Simulation summary

Formula	System	Theory	Remark	log10 of the lowest-barrier reaction rate (per second) from two H on metals to H$_2$ at 100 °C in charge state 0	log10 of the lowest-barrier reaction rate (per second) from two H on metals to H$_2$ at 250 °C in charge state 0	log10 of the lowest-barrier reaction rate (per second) from two H on metals to H$_2$ at 400 °C in charge state 0
two hydrogen atoms substituting for one oxygen atom in a low-density amorphous InGaZnO$_4$ model (5.53 g/cm³)	site-averaged value	r²SCAN + transition-state theory	a learned potential made the glass; not checked against measurements	-4.4	0.7	3.6